baddeleyite-type hafnium dioxide, N on the O site (N_O), threefold O site, charge -1 by HSE => smallest eigenvalue of the on-site force-constant matrix of N 5.2 eV/Å², intermediate principal value of the onsite force-constant tensor Φii of the nitrogen atom 21.3 eV/Å², on-site IFC of N (stiffest axis) 38.0 eV/Å²
4H-carborundum, N on the C site (N_C), 4H polytype, hexagonal (h) C site, charge +1 by GGA-PBEsol => on-site IFC of N (isotropic) 17.6 eV/Å²
diamond cubic elemental silicon, substitutional N impurity (N_Si), charge +1 by GGA-PBEsol => on-site IFC of N (isotropic) 9.2 eV/Å²
rutile stannic oxide in P42/mnm, No. 136, N on the O site (N_O), neutral, 1 unpaired electron by GGA-PBEsol => smallest eigenvalue of the on-site force-constant matrix of N 4.6 eV/Å², intermediate principal value of the onsite force-constant tensor Φii of the nitrogen atom 15.3 eV/Å², on-site IFC of N (stiffest axis) 24.4 eV/Å²